Calculated properties

Calculations on zinc-blende AlAs [F-43m] (-1% biaxial strain in the (001) plane) with GFN1-xTB (tight binding) yield a softest optical mode frequency at q = 0 (negative if unstable) of 342.2 1/cm.
Experiment gives ZrS2 (P-3m1) a band gap of 1.82 eV. With GFN1-xTB (tight binding), we obtain for ZrS2 [Pa-3] a calculated Eg of 0.51 eV.